Simulation summary

| Crystal | Space group | Method | Mean electron effective mass [m_e] |
|---|---|---|---|
| RbLiTeCl6 | P312, No. 149 | r2SCAN | 1.87 |